Simulation summary

- Ba6In2ON in Fm-3m: hybrid DFT (HSE06) aggregate shear-wave velocity VS 1.468 km/s, Debye temperature derived from elastic moduli 151.3 K
- PbZn3SSe3 in Cm: DFT-PBEsol aggregate shear-wave velocity VS 1.601 km/s, Debye temperature derived from elastic moduli 185.7 K
- magnesium zinc mercury oxide (MgZnHgO3) in P2/m: CAM-B3LYP+SOC aggregate shear-wave velocity VS 2.097 km/s, Debye temperature derived from elastic moduli 308.4 K
- AlGa3GeAs2Se in Cm: DFT-PBEsol aggregate shear-wave velocity VS 2.754 km/s, Debye temperature derived from elastic moduli 319.6 K